First-principles data

Compound & Symmetry & System & Method & Remark & ²⁹Si A-tensor principal component of least magnitude [MHz] & Intermediate-magnitude principal value of the ²⁹Si hyperfine tensor [MHz] & ²⁹Si HF tensor principal value Aii (largest in magnitude) [MHz] \\
\hline
4H-SiC & P63mc & In on Si's site, 4H polytype, charge 0, spin 1/2, on the hexagonal site of Si, about C1 symmetry, nucleus: Si with 4 C at 1.86 to 1.90 Å, 1.86 Å from the atom with the most spin & DFT-HSE06 & the isotropic part lacks core polarization & 22.8 & 30.0 & 31.1 \\
β-silicon nitride & - & Zn(Si) center, charge -1, spin 1/2, about Cs symmetry, nucleus: Si with 4 N at 1.65 to 1.77 Å, 3.5 Å from the atom with the most spin, mean of 2 alike & DFT-HSE06 & the isotropic part lacks core polarization & 2.95 & 4.06 & 4.19 \\
alpha-quartz silica & P3_221, no. 154 & As(Si)-F(O) associate, charge +1, spin 1/2, about C1 symmetry, nucleus: Si with 4 O at 1.59 to 1.67 Å, 3.02 Å from the atom with the most spin & DFT-HSE06 & this charge is never the stable one; the isotropic part lacks core polarization & 4.81 & 5.19 & 5.94 \\
zinc blende Si0.5Ge0.5 & F-43m, no. 216 & Va(Ge)-F(i) associate, an ordered alloy, charge -1, spin 1, about Cs symmetry, nucleus: Si with 4 Ge at 2.40 to 2.41 Å, 2.41 Å from the atom with the most spin, mean of 2 alike & DFT-HSE06 & the isotropic part lacks core polarization & -7.26 & -8.23 & -15.5 \\
silicon (Si) & - & Ag(Si) center, charge 0, spin 1/2, about Cs symmetry, nucleus: Si with 3 Si at 2.32 to 2.35 Å and 1 Ag at 2.48 Å, 3.97 Å from the atom with the most spin & DFT-HSE06 & not the lowest state that a search found; not HSE06's ground state; may be spin-contaminated; sensitive to the k-mesh; rough, as it's sensitive to the k-mesh; the isotropic part lacks core polarization & 103 & 104 & 221 \\
Si2N2O & Cmc21 & Ti on Si's site, charge -1, spin 1/2, about C1 symmetry, nucleus: Si with 1 O at 1.64 Å and 3 N at 1.67 to 1.75 Å, 2.99 Å from the atom with the most spin & DFT-HSE06 & the isotropic part lacks core polarization & -18.2 & -18.9 & -21.4 \\